1. wurtzite cadmium(II) selenide in P6_3mc, (0001) in-plane biaxial strain of -0.75%: PBEsol lowest optical phonon frequency at Γ (imaginary shown as negative) 32.41 cm-1
2. indium(II) sulfide, sheet, at the lattice parameters of InSe: PBE lowest optical phonon frequency at Γ (imaginary shown as negative) 37.30 cm-1
3. TiSTe, sheet, biaxially strained in plane by -2%: SevenNet-l3i5 (machine-learned potential) lowest optical phonon frequency at Γ (imaginary shown as negative) 86.26 cm-1
4. VCu2Sn in Ama2: MACE-MPA-0 (machine-learned potential) lowest optical phonon frequency at Γ (imaginary shown as negative) 66.41 cm-1
5. NbSi in Cmmm: PBEsol lowest optical phonon frequency at Γ (imaginary shown as negative) -76.34 cm-1
6. SnGeSSe in R3m: PET-OMAD-S (machine-learned potential) lowest optical phonon frequency at Γ (imaginary shown as negative) 67.81 cm-1
7. CdZn3O4 in Cm: MACE-MPA-0 (machine-learned potential) lowest optical phonon frequency at Γ (imaginary shown as negative) 63.04 cm-1
8. fluorite calcium difluoride: PBE lowest optical phonon frequency at Γ (imaginary shown as negative) 229.5 cm-1
9. InAlN2 in R-3m: PET-MAD-S 1.6+D3(BJ) (machine-learned potential) lowest optical phonon frequency at Γ (imaginary shown as negative) 199.8 cm-1
10. WSeTe in R3m: PBE+D3(BJ) lowest optical phonon frequency at Γ (imaginary shown as negative) 140.3 cm-1
11. YAu2P2 in I4/mmm: PBE lowest optical phonon frequency at Γ (imaginary shown as negative) -47.75 cm-1
12. KCuI3 in P63/mmc: PBE lowest optical phonon frequency at Γ (imaginary shown as negative) -33.65 cm-1
13. Bi2Se2Te, sheet, +0.8% biaxial strain in its plane: LDA lowest optical phonon frequency at Γ (imaginary shown as negative) 43.39 cm-1
14. GeSc4Te7 in P-3m1: rev-vdW-DF2 lowest optical phonon frequency at Γ (imaginary shown as negative) 17.76 cm-1
15. NiAl2 in I4/mmm, shear strain of +6.75% between the [001] and [100] directions: PBEsol lowest optical phonon frequency at Γ (imaginary shown as negative) 166.6 cm-1
16. β-trisilicon tetranitride, at 16 gigapascals: PET-MAD-S 1.6 (machine-learned potential) lowest optical phonon frequency at Γ (imaginary shown as negative) 168.5 cm-1